{"compound": "gas-phase dissociative electron attachment e⁻ + Cu(hfac) → Cu⁻ + hfac", "system": "hfac: hexafluoroacetylacetonato", "method": "PBE0-D3(BJ)//ωB97X-D3(BJ)", "remark": "not checked against measurements", "thermochemical reaction threshold ΔE(0 K) [eV]": 2.52}
{"compound": "gas-phase dissociative ionization e⁻ + AlH2(NHMe) → AlH(NHMe)⁺ + H + 2 e⁻", "method": "PBE0-D3(BJ)//ωB97X-D3(BJ)", "remark": "not checked against measurements", "thermochemical reaction threshold ΔE(0 K) [eV]": 10.28}
{"compound": "electron-attachment-induced CO loss from gas-phase MoBr(CO)3 giving MoBr(CO)2⁻", "method": "ωB97M-V//ωB97X-D3(BJ)", "remark": "not checked against measurements", "thermochemical reaction threshold ΔE(0 K) [eV]": -0.65}
{"compound": "gas-phase ion-pair formation e⁻ + SbH2Me → SbHMe⁺ + H⁻ + e⁻", "method": "CCSD(T)//ωB97X-D3(BJ)", "remark": "not checked against measurements", "thermochemical reaction threshold ΔE(0 K) [eV]": 10.05}
{"compound": "dissociative attachment of a free electron to PI2 (gas phase, products PI⁻ and I)", "method": "CCSD(T)//ωB97X-D3(BJ)", "remark": "not checked against measurements", "thermochemical reaction threshold ΔE(0 K) [eV]": 0.48}
{"compound": "gas-phase ion-pair formation e⁻ + TeH(OMe) → Te(OMe)⁺ + H⁻ + e⁻", "method": "PBE0-D3(BJ)//ωB97X-D3(BJ)", "remark": "not checked against measurements", "thermochemical reaction threshold ΔE(0 K) [eV]": 10.25}
{"compound": "dissociative (e,2e) reaction of gas-phase PtO yielding Pt⁺ and atomic O", "method": "B2GP-PLYP-D3(BJ)//ωB97X-D3(BJ)", "remark": "not checked against measurements; includes a large, rough spin-orbit shift", "thermochemical reaction threshold ΔE(0 K) [eV]": 13.00}
{"compound": "the gas-phase ion-pair formation e⁻ + Si(CH2Ph)Cl3 → Si(CH2Ph)Cl2⁺ (rearranged) + Cl⁻ + e⁻", "method": "r²SCAN-D4//ωB97X-D3(BJ)", "remark": "not checked against measurements", "thermochemical reaction threshold ΔE(0 K) [eV]": 7.88}
{"compound": "gas-phase dissociative ionization e⁻ + Mo(NtBu)H → Mo(NtBu)⁺ + H + 2 e⁻", "method": "ωB97M-V//ωB97X-D3(BJ)", "remark": "not checked against measurements", "thermochemical reaction threshold ΔE(0 K) [eV]": 9.00}
{"compound": "the gas-phase ion-pair formation e⁻ + TaCl5(PMe3) → TaCl4(PMe3)⁺ + Cl⁻ + e⁻", "method": "ωB97M-V//ωB97X-D3(BJ)", "remark": "not checked against measurements", "thermochemical reaction threshold ΔE(0 K) [eV]": 6.60}
{"compound": "Ru(PF3)2⁺ + H + 2e⁻ channel in electron ionization of gaseous RuH(PF3)2", "method": "PBE0-D3(BJ)//ωB97X-D3(BJ)", "remark": "not checked against measurements", "thermochemical reaction threshold ΔE(0 K) [eV]": 9.88}
{"compound": "the gas-phase dissociative ionization e⁻ + Rh(PF3) → Rh⁺ + PF3 + 2 e⁻", "method": "CCSD(T)//ωB97X-D3(BJ)", "remark": "not checked against measurements; an atom's spin-orbit lowering may be too small", "thermochemical reaction threshold ΔE(0 K) [eV]": 9.67}